First-principles data

We ran DFT (PBEsol) on HfMoSi4 (F222, No. 22) and found that its density ρ is 7.383 g/cm3, its mean nearest-neighbour distance is 2.545 angstrom, its unit cell dimension a is 4.788 angstrom, its b lattice parameter is 8.403 angstrom, its lattice constant c is 8.649 angstrom and its average of the 14 shortest interatomic distances from the Hf site is 2.863 angstrom.
When Mo6PtAl (Pm-3, No. 200) ([001] axis strained uniaxially by +2%) is calculated with DFT (PBEsol), the density ρ is 10.85 g/cm3, the mean nearest-neighbour distance is 2.518 angstrom, the shortest bond length from Mo to its first coordination sphere is 2.413 angstrom, the maximum distance from Mo to its first-shell neighbors is 3.066 angstrom and the average lateral strain is -0.420 %.
When ScIn3O6 (Cm) is calculated with r2SCAN meta-GGA, the density ρ is 6.221 g/cm3, the mean nearest-neighbour distance is 2.076 angstrom, the unit cell dimension a is 12.04 angstrom, the b lattice parameter is 3.263 angstrom, the lattice constant c is 6.886 angstrom and the conventional unit cell angle β is 106.6 °.
We ran DFT (PBEsol) on BaPbHf2O6 (Pmm2) and found that its density ρ is 9.324 g/cm3, its mean nearest-neighbour distance is 2.180 angstrom, its unit cell dimension a is 4.139 angstrom, its b lattice parameter is 8.266 angstrom, its lattice constant c is 4.151 angstrom and its average of the 6 shortest interatomic distances from the Hf site is 2.074 angstrom.
When Ge2HfSnO6 (P4/mmm, No. 123) is calculated with DFT (PBE), the density ρ is 6.574 g/cm3, the mean nearest-neighbour distance is 2.197 angstrom, the unit cell dimension a is 4.095 angstrom, the lattice constant c is 8.111 angstrom and the average of the 12 shortest interatomic distances from the Ge site is 2.886 angstrom.
When ordered Sc0.5Al0.5N (Pna2_1, No. 33) is calculated with DFT (PBEsol), the density ρ is 3.485 g/cm3, the mean nearest-neighbour distance is 1.931 angstrom, the unit cell dimension a is 5.802 angstrom, the b lattice parameter is 6.848 angstrom, the lattice constant c is 4.796 angstrom and the shortest Al–X distance (X any atom) is 1.876 angstrom.
We ran DFT (PBEsol) on Zr4In2CN (P-3m1, No. 164) and found that its density ρ is 7.353 g/cm3, its mean nearest-neighbour distance is 2.478 angstrom, its unit cell dimension a is 3.313 angstrom, its lattice constant c is 14.74 angstrom and its average of the 3 shortest interatomic distances from the Zr site is 2.267 angstrom.
When PbZrO3 (Cmcm, No. 63) is calculated with DFT (PBEsol), the density ρ is 8.254 g/cm3, the mean nearest-neighbour distance is 2.183 angstrom, the unit cell dimension a is 8.161 angstrom, the b lattice parameter is 8.266 angstrom, the lattice constant c is 8.266 angstrom and the mean distance between the Pb site and its first-shell neighbors is 2.758 angstrom. Measurements on PbZrO3 (Pbam) find a density of 8.3 g/cm³.
We ran DFT (PBEsol) on CsSi (Cmcm, No. 63) and found that its density ρ is 3.679 g/cm3, its mean nearest-neighbour distance is 3.005 angstrom, its unit cell dimension a is 5.565 angstrom, its b lattice parameter is 13.35 angstrom, its lattice constant c is 3.912 angstrom and its average of the 2 shortest interatomic distances from the Si site is 2.335 angstrom.
We ran DFT (PBEsol) on Ba2PbZrO6 (P4/mmm) (remark: doubtful) and found that its density ρ is 7.381 g/cm3, its mean nearest-neighbour distance is 2.264 angstrom and its average of the 6 shortest interatomic distances from the Pb site is 2.140 angstrom.
When NbSbF (R3m, No. 160) is calculated with PBE+D3(BJ), the density ρ is 6.863 g/cm3, the mean nearest-neighbour distance is 2.485 angstrom, the unit cell dimension a is 3.049 angstrom, the lattice constant c is 21.07 angstrom and the average of the 3 shortest interatomic distances from the F site is 2.254 angstrom.
We ran DFT (PBEsol) on CdZnSc4O8 (F-43m, No. 216) and found that its density ρ is 4.651 g/cm3, its mean nearest-neighbour distance is 2.077 angstrom, its unit cell dimension a is 8.851 angstrom and its average of the 6 shortest interatomic distances from the Sc site is 2.110 angstrom.
We ran DFT (PBE) on NbP (Fm-3m, No. 225) and found that its density ρ is 6.318 g/cm3, its mean nearest-neighbour distance is 2.534 angstrom, its unit cell dimension a is 5.069 angstrom and its shortest Nb–X distance (X any atom) is 2.534 angstrom. Experiment gives NbP (tetragonal, I41md) a density of 6.5 g/cm³ (298 K).
We ran DFT (PBE) on BaHfH6 (R-3m, No. 166) and found that its density ρ is 7.252 g/cm3, its mean nearest-neighbour distance is 2.041 angstrom, its unit cell dimension a is 3.604 angstrom, its lattice constant c is 19.65 angstrom and its average of the 14 shortest interatomic distances from the Ba site is 2.646 angstrom.
When SbB5N6 (R32, No. 155) is calculated with PBE+D3(BJ), the density ρ is 3.446 g/cm3, the mean nearest-neighbour distance is 1.528 angstrom, the unit cell dimension a is 4.686 angstrom, the lattice constant c is 19.75 angstrom and the average of the 3 shortest interatomic distances from the Sb site is 2.072 angstrom.
We ran PBE+D3(BJ) on AsSbSe2Te (R3m, No. 160) and found that its density ρ is 6.233 g/cm3, its mean nearest-neighbour distance is 2.780 angstrom, its unit cell dimension a is 3.988 angstrom and its average of the 3 shortest interatomic distances from the As site is 2.674 angstrom.
When WTiS3Te (P3m1, No. 156) is calculated with PBE+D3(BJ), the density ρ is 6.561 g/cm3, the mean nearest-neighbour distance is 2.471 angstrom, the unit cell dimension a is 3.315 angstrom, the lattice constant c is 12.11 angstrom and the average of the 6 shortest interatomic distances from the Ti site is 2.431 angstrom.
When RuAl3 (P4_2/mnm, No. 136) is calculated with r2SCAN meta-GGA, the density ρ is 4.383 g/cm3, the mean nearest-neighbour distance is 2.442 angstrom, the unit cell dimension a is 6.490 angstrom, the lattice constant c is 6.549 angstrom and the mean distance between the Al site and its first-shell neighbors is 2.496 angstrom.
When GaSbP2 (P-4m2, No. 115) is calculated with DFT (PBEsol), the density ρ is 4.341 g/cm3, the mean nearest-neighbour distance is 2.445 angstrom, the unit cell dimension a is 3.895 angstrom, the lattice constant c is 6.392 angstrom and the average of the 4 shortest interatomic distances from the Sb site is 2.691 angstrom.
When SrMgHfTiO6 (F-43m, No. 216) is calculated with DFT (PBEsol), the density ρ is 5.764 g/cm3, the mean nearest-neighbour distance is 2.117 angstrom, the unit cell dimension a is 7.939 angstrom and the average of the 12 shortest interatomic distances from the Sr site is 2.807 angstrom.
We ran DFT (PBE) on CaB6 (Pm-3m, No. 221) (+0.8% isotropic strain within the (110) plane) and found that its density ρ is 2.417 g/cm3, its mean nearest-neighbour distance is 1.874 angstrom, its shortest bond length from B to its first coordination sphere is 1.676 angstrom, its maximum distance from B to its first-shell neighbors is 1.756 angstrom and its relative change in the (110) interplanar spacing is -0.571 %. Measurements on unstrained CaB6 (Pm-3m) find a density of 2.44 g/cm³ (X-ray density).